Computed values

| Compound | Symmetry | Theory | Result |
|---|---|---|---|
| Ag4TeSe | C2/c | r2SCAN | Ag–Se nearest-neighbor distance 2.71 Å; Ag–Te nearest-neighbor distance 2.86 Å |
| strontium hafnium niobium oxide Sr₂HfNbO₆ | #225 | r2SCAN | Nb–O nearest-neighbor distance 2.01 Å; Hf–O nearest-neighbor distance 2.06 Å; Sr–O nearest-neighbor distance 2.88 Å |
| Rb₈HBr₃Cl₄ | #166 | r2SCAN+rVV10 | Rb–H nearest-neighbor distance 3.25 Å; Rb–Cl nearest-neighbor distance 3.26 Å; Rb–Br nearest-neighbor distance 3.37 Å |
| Sr₂SiSe₄ | #62 | r2SCAN+rVV10 | Si–Se nearest-neighbor distance 2.26 Å; Sr–Se nearest-neighbor distance 3.02 Å |
| intermetallic HfPd₆Al₅ | #71 | r2SCAN | Pd–Al nearest-neighbor distance 2.65 Å; Hf–Pd nearest-neighbor distance 2.74 Å |
| sodium silver aluminum sulfide NaAgAl₂S₄ | #121 | r2SCAN | Al–S nearest-neighbor distance 2.27 Å; Ag–S nearest-neighbor distance 2.59 Å; Na–S nearest-neighbor distance 2.66 Å |
| sodium gallium rhodium oxide Na₂GaRhO₄ | #10 | r2SCAN | Ga–O nearest-neighbor distance 2.00 Å; Rh–O nearest-neighbor distance 2.06 Å; Na–O nearest-neighbor distance 2.32 Å |
| EuNi5P3 | Cmcm | r2SCAN | Ni–P nearest-neighbor distance 2.15 Å; Eu–P nearest-neighbor distance 3.03 Å |